We ran PW6B95-D3(BJ)//ωB97X-D3(BJ) on gas-phase ligand exchange between MoOF4 and Al(CH3)3 to form MoO(CH3)F3 and Al(CH3)2F (remark: not checked against measurements) and found that its enthalpy of reaction at 298 K is -84.9 kJ mol⁻¹.

When the gas-phase reaction Ta(CH3O)5 → Ta(CH3O)4 + CH3O is calculated with r2SCAN-D4//PBE0-D3(BJ) (remark: not checked against measurements), the reaction enthalpy at 298 K is 409.7 kJ mol⁻¹.

When the gas-phase silylation GaF3 + SiH2Cl2 → Ga(SiHCl2)F2 + HF is calculated with CCSD(T)//ωB97X-D3(BJ) (remark: not checked against measurements), the enthalpy of reaction at 298 K is 48.1 kJ mol⁻¹.

When the gas-phase reaction TiF4 + HI → TiF3I + HF is calculated with ωB97M-V//ωB97X-D3(BJ) (remark: this method missed its lab check on transition metals' reaction enthalpies), the enthalpy of reaction at 298 K is 48.4 kJ mol⁻¹, the molar Gibbs energy change on reaction at 100 °C and a pressure of 1 bar is 45.0 kJ mol⁻¹, the molar Gibbs energy change on reaction at 200 °C and a pressure of 1 bar is 44.2 kJ mol⁻¹, the molar Gibbs energy change on reaction at 300 °C and a pressure of 1 bar is 43.4 kJ mol⁻¹ and the molar Gibbs energy change on reaction at 400 °C and a pressure of 1 bar is 42.5 kJ mol⁻¹.

When the gas-phase reaction VEt4 → VHEt3 + C2H4 is calculated with ωB97M(2)//PBE0-D3(BJ) (remark: not checked against measurements), the reaction enthalpy at 298 K is 135.0 kJ mol⁻¹.

When the gas-phase reaction MoO2I2 + HCOOH → MoO2(HCOO)I + HI is calculated with PBE0-D3(BJ)//ωB97X-D3(BJ) (remark: the same calculation in ωB97M-V missed its lab check on transition metals' reaction enthalpies), the enthalpy of reaction at 298 K is 36.6 kJ mol⁻¹.

When gas-phase ligand exchange between TiBr4 and Zn(C2H5)2 to form Ti(C2H5)Br3 and Zn(C2H5)Br is calculated with PBE0-D3(BJ)//ωB97X-D3(BJ) (remark: not checked against measurements), the enthalpy of reaction at 298 K is -31.1 kJ mol⁻¹.

When the gas-phase reaction Bi(NMe2)3 → BiH(NMe2)2 + MeN=CH2 is calculated with CCSD(T)//PBE0-D3(BJ) (remark: not checked against measurements), the reaction enthalpy at 298 K is 96.7 kJ mol⁻¹.

We ran CCSD(T)//ωB97X-D3(BJ) on the gas-phase reaction CH3CH2SH + cyclo[OSiH2OSiH2] → CH3CH2SSiH2OSiH2OH (second reactant: a molecular model of a siloxane ring of two Si; surface modeled: silica) (remark: not checked against measurements) and found that its enthalpy of reaction at 298 K is -82.7 kJ mol⁻¹.

We ran r2SCAN+rVV10//PBE0-D3(BJ) on the gas-phase reaction Al(N(CH3)2)2(acac) → Al(CH3C(O)CHC(CH2)O)(N(CH3)2) + HN(CH3)2 (acac: acetylacetonate) (remark: not checked against measurements) and found that its reaction enthalpy at 298 K is 190.6 kJ mol⁻¹.

We ran ωB97M(2)//PBE0-D3(BJ) on the gas-phase reaction Al(N(CH3)2)2(hfac) → AlH(N(CH3)2)(hfac) + CH3NCH2 (hfac: hexafluoroacetylacetonate) (remark: not checked against measurements) and found that its reaction enthalpy at 298 K is 165.7 kJ mol⁻¹.

We ran ωB97M(2)//PBE0-D3(BJ) on the gas-phase reaction TeH(NEtMe) → TeH(NHMe) + C2H4 (remark: not checked against measurements) and found that its reaction enthalpy at 298 K is 84.9 kJ mol⁻¹.